{"formula": "ScFe3B4", "sg": "Cmcm", "xc": "r2SCAN meta-GGA", "DOS at EF [per eV per atom]": 0.29}
{"formula": "tetragonal MgFeRh2", "sg": "P4/mmm, #123", "xc": "r2SCAN meta-GGA", "DOS at EF [per eV per atom]": 0.33}
{"formula": "monoclinic Mn2GaN", "sg": "C2/m, #12", "xc": "r2SCAN meta-GGA", "DOS at EF [per eV per atom]": 0.42}
{"formula": "tetragonal V12MoRu3", "sg": "P4/mmm, #123", "xc": "r2SCAN meta-GGA", "DOS at EF [per eV per atom]": 0.65}
{"formula": "SrNi3", "sg": "R-3m", "xc": "r2SCAN meta-GGA", "DOS at EF [per eV per atom]": 0.91}
{"formula": "tetragonal ScRh6Ir", "sg": "P4/mmm, #123", "xc": "r2SCAN meta-GGA", "DOS at EF [per eV per atom]": 0.99}
{"formula": "monoclinic Ba4IrAu", "sg": "C2/c, #15", "xc": "r2SCAN+rVV10", "DOS at EF [per eV per atom]": 0.55}
{"formula": "YScHf2P4", "sg": "P2/m", "xc": "r2SCAN meta-GGA", "DOS at EF [per eV per atom]": 0.36}